Simulation summary

HSE06 run on alpha-GaN, complex of substitutional iron on the gallium site and substitutional sulfur on the nitrogen site, charge 0, spin 2, about Cs symmetry, nucleus: Ga with 4 N at 1.90 to 1.97 Å, 3.27 Å from the atom with the most spin, mean of 2 alike (remark: the isotropic part lacks core polarization) finished: isotropic ⁶⁹Ga hyperfine coupling a = 8.84 MHz, axial ⁶⁹Ga hyperfine coupling b (A∥ = a + 2b) = 0.71 MHz